Calculated properties

Within HSE06, Ca and V co-doped wurtzite AlN (33.3% and 16.7% of cation sites, respectively) (stress-free, one quasi-random Al24Ca16V8N48 cell) (remark: this method missed its lab check) is found to have a computed band gap (counting any defect levels) of 1.97 eV. Within transition-state theory with Eckart tunneling on ωB97M-V//ωB97X-D3(BJ), the oxidative addition reaction Ni(CO)3 + SiH2Cl2 → Ni(SiH2Cl)Cl(CO)3 in the gas phase (remark: this method missed its lab check on rates; may be far slower at low pressure) is found to have a log10 of the reaction probability per collision (100 °C, high-pressure limit) of -20.3, a log10 of the reaction probability per collision (200 °C, high-pressure limit) of -17.2, a log10 of the reaction probability per collision (300 °C, high-pressure limit) of -15.2 and a log10 of the reaction probability per collision (400 °C, high-pressure limit) of -13.7. Within r²SCAN+rVV10, one Ag atom on free-standing monolayer 1H-MoS2 with a 21.8° tilt boundary of pentagons and heptagons, with S-S bonds (where it lands) (remark: this method missed its lab check) is found to have a distance from the sheet's mid-plane of 3.12 Å. TS2 of aqueous Si-N scission by H2PO4⁻ (silicon nitride modeled as the cluster Si(OH)3-NHSiH3) (3 further explicit waters, etchant at 1 mol/L, associative path; at this point: Si-N breaks) was studied in B3LYP-D4/C-PCM, where its Si-N distance (bond to the leaving group) equals 2.718 Å and its magnitude of the imaginary frequency equals 71 cm-1. Within ωB97M-V/C-PCM//B3LYP-D4, Si–O bond cleavage in SiF3-OAs(OH)2 (a cluster model of As-doped oxide) by aqueous HF (3 further explicit waters, etchant at 1 mol/L, associative path) (remark: this method missed its lab check) is found to have a Gibbs energy barrier at 25 °C (largest rise from the reactants or any minimum reached first) of 46.5 kJ/mol and a log10 of the Eyring rate per bond in s⁻¹ (25 °C, 1 mol/L of etchant) of 4.7. subsurface F_i in NiSi2(111) (Si termination) (2.0 F atoms/nm², most stable site up to 2.58 Å deep) was studied in rev-vdW-DF2, where its height of F above the clean surface's top atoms equals -2.03 Å, its distance from F to the nearest Si equals 1.86 Å and its Bader charge of F equals -0.95 e. Within r²SCAN+rVV10, the reaction H* + H* → H2(g) (recombinative desorption) at neighbouring atoms of two dimers in one row (Si-H and Si-H) on otherwise adsorbate-free Si0.25Ge0.75(001)-2×1 (2.51 nm² cell) (remark: this method missed its lab check on barriers; one random arrangement of the alloy) is found to have an activation barrier of 2.08 eV and a reverse barrier (from the adsorbed products) of 0.32 eV. Within rev-vdW-DF2, the band of the bend of OH bonded to Si (mixed with the Si-O stretch of OH bonded to Si; the lower in wavenumber of 2 such; one mode per cell) at the reacting site before the step O-H* + HfCl4 → O-HfCl3* + HCl on α-cristobalite SiO2(101) with 4.9 single silanols per nm² (1.6 nm² cell) (remark: such values missed their lab check in r2SCAN+rVV10) is found to have a harmonic wavenumber of 911 cm-1. An O atom (in CH3O; bonded to C, and to 3 Mo of the surface) of reacted Si(nPr)(OMe)3 (split into C5H13O2Si (on Mo) and CH3O (on Mo)) on bare Mo(110) (coverage 0.65 per nm²) was studied in r²SCAN+rVV10 (remark: other products may be lower), where its bond length O-C equals 1.44 Å, its shortest bond length O-Mo (to the surface) equals 2.08 Å, its longest bond length O-Mo (to the surface) equals 2.26 Å and its height above the adsorbate-free surface's top heavy atom equals 1.5 Å. the aqueous cleavage of the Si-O bond of Si(CH2SiH3)(OH)2-OSiH3 (a cluster model of a low-k film or a silane's monolayer) by acid hydrolysis with H3O⁺ (3 further explicit waters, etchant at 1 mol/L, associative path) was studied in ωB97M-V/SMD//B3LYP-D4 (remark: this method missed its lab check; probably too high, as the hydronium must stay beside the bond), where its gas-phase electronic part of the Gibbs energy barrier at 25 °C equals 5.5 kJ/mol, its continuum solvation part of the Gibbs energy barrier at 25 °C equals 27.9 kJ/mol, its zero-point part of the Gibbs energy barrier at 25 °C equals 6.2 kJ/mol, its thermal enthalpy part of the Gibbs energy barrier at 25 °C equals -3.6 kJ/mol and its entropic (-TΔS) part of the Gibbs energy barrier at 25 °C equals 62.4 kJ/mol. Interstitial Cu in rutile MgF2 in P42/mnm was studied in G0W0 from r²SCAN + r²SCAN relaxation energies (remark: a lower state may be missing; less sure for a partly filled d or f shell; an unsure finite-size correction; the host's gap may be too narrow; not converged with the cell's size; not checked against measurements), where its transition level above valence band (+2/+1) equals 6.14 eV. Si–N bond cleavage in the silicon oxynitride cluster model Si(OSiH3)2(NH2)-NHSiH3 by F⁻ in aqueous solution (3 further explicit waters, etchant at 1 mol/L, an alternative to the lowest path found, associative path) was studied in LC-ωPBE-D3(BJ)/SMD//B3LYP-D4 (remark: this method missed its lab check; ωB97M-V's Si-N barriers are far below those from measured etch rates), where its Gibbs energy barrier at 25 °C (largest rise from the reactants or any minimum reached first) equals 96.0 kJ/mol. an N vacancy near the interface of Si3N4 on Si(111) (3.6 Å into the amorphous Si3N4 from interface 2, at a site bonded to 3 Si, Fermi level at the VBM of Si, against N2 molecules) was studied in HSE06 (remark: one site in one model; the carrier is trapped on other atoms nearby; not converged with the cell's size; not checked against measurements), where its formation energy (charge +2) equals 1.63 eV and its formation energy (charge 0) equals 2.72 eV. Within optB88-vdW//r²SCAN+rVV10, the reaction [C5H9O2]* + Ru(tmm)(CO)3 → [C5H9O2]Ru(tmm)(CO)2* + CO (Ru(tmm)(CO)3 = tricarbonyl(trimethylenemethane)ruthenium) at a full inhibitor layer of pivalic acid (bound by tBuCOOH → C5H9O2* + ½ H2; 3.9 per nm²) on bare TiN(100) (1.78 nm² cell) (remark: not checked against measurements; from a constrained structure, not a true saddle; its electronic state is in doubt; the reference layer relaxed to a lower form) is found to have an activation barrier (from the adsorbed state) of 9.08 eV. Pd3Si in Pnma (r2SCAN structure, axes c < a < b) was studied in HSE06, where its mean Fermi velocity equals 5.89 ×10⁵ m/s. Within transition-state theory on optB88-vdW//r²SCAN+rVV10, the reaction MoO2Cl2 → MoO2Cl* + Cl* at a full inhibitor layer of 3-hexyne (bound by hexyne → C6H9* + ½ H2; 3.4 per nm²), less one molecule per cell, on clean tungsten (110) surface (1.48 nm² cell, gas at 10 Pa) (remark: not checked against measurements; an unconfirmed saddle; with estimated vibrations) is found to have a log10 of the rate constant of the reaction from the adsorbed state in s⁻¹ (400 °C) of 10.4. Within r²SCAN on HSE06 geometries, substitutional arsenic on the zinc site in wurtzite OZn (charge +2, spin 1/2, about C3v symmetry, nucleus: As with 4 O at 1.79 to 1.86 Å, part of the defect and with the most spin) (remark: this charge is never the stable one) is found to have a quadrupole coupling eQVzz/h of ⁷⁵As of -19.5 MHz and a net spin on the atom (in its Voronoi cell) of 0.206 electrons. Within DD-r²SCAN, substitutional zinc on the lanthanum site in hexagonal La2O3 in P-3m1 (net spin 0 μB at charge -1 and 1 μB at charge -2) (remark: one charge is never the lowest (negative U); such values missed their lab check) is found to have a relaxation energy (charge -1, from the geometry of charge -2) of 1.68 eV. Within r2SCAN, an O atom (bonded to 1 In, 1 Ga and 1 Zn; 3.69 Å from the defect) at an O vacancy holding two H (charge +2; as one H on metal and a hydroxyl; the missing O was bonded to 3 In and 1 Zn; nearest metals Zn at 1.7 Å, In at 2.2 Å, In at 2.3 Å, In at 2.5 Å and Zn at 3.0 Å) in amorphous InGaZnO4 (remark: not checked against measurements; a learned potential made the glass; without the cell's charged background, about 0.2 eV higher per unit of positive charge; with the core hole its sign may differ) is found to have an initial-state O 1s binding-energy shift (relative to its element's mean in the defect-free film) of 0.26 eV and an initial-state O 1s binding-energy shift (relative to the same atom without the defect) of 0.08 eV. a 4-layer stack of H-MoTe2 in AbA BcB CaC AbA stacking (sites lettered from the bottom, anions in capitals) was studied in LDA (remark: not checked against measurements; the LDA lacks long-range dispersion), where its interlayer binding energy (per interface) equals 13.64 meV/Å². Within r²SCAN+rVV10, monoclinic P21/c ZrO2 with 3.12% cation-site Ca doping and 1.56% of O sites vacant for charge compensation (clamped to the polar phase's (001) plane at 0% biaxial strain, in its own lowest orientation, one quasi-random Zr31CaO63 cell) (remark: not checked against measurements) is found to have an energy relative to the polar Pca21 film of -24.1 meV per formula unit. an adlayer of SiCl on Ru(0001) (1.02 nm² cell) was studied in RPBE//rev-vdW-DF2, where its mean formation energy per adsorbate (10.8 per nm², against SiH4(g), HCl(g) and H2(g)) equals -1.33 eV. ZrO2 in the tetragonal P42/nmc phase with 12.5% lanthanum and 12.5% tantalum substitution on the cation sublattice (stress-free, one quasi-random Zr24La4Ta4O64 cell) was studied in r²SCAN+rVV10 (remark: not checked against measurements; the tetragonal cell is distorted, and is tetragonal only on average), where its mean optical permittivity equals 5.05. the gas-phase insertion Pt(MeCp)(CH3)3 + SiCl2 → Pt(SiCl2CH3)(MeCp)(CH3)2 was studied in PBE0-D3(BJ)//ωB97X-D3(BJ) (remark: the same calculation in ωB97M-V missed its lab check on activation energies), where its activation enthalpy at 298 K (from separated reactants, singlet path) equals 72.8 kJ/mol.